{"compound": "amorphous InGaZnO4", "system": "interstitial H (charge 0; as H on metal; nearest metals Zn at 1.7 Å, Ga at 2.4 Å, In at 2.7 Å, Zn at 2.8 Å and Ga at 2.9 Å)", "method": "LAK on r2SCAN geometries", "remark": "not checked against measurements; a learned potential made the glass; the structure isn't a minimum in HSE06; this form is never the stable one in HSE06", "standard deviation of the whole ESR pattern from In, Ga and H hyperfine splittings [mT]": 15.8, "standard deviation of the whole ESR pattern from In, Ga and H hyperfine splittings (without the nucleus that adds most) [mT]": 6.5, "participation ratio of the spin (as a share of a cell of about 170 atoms)": 0.036}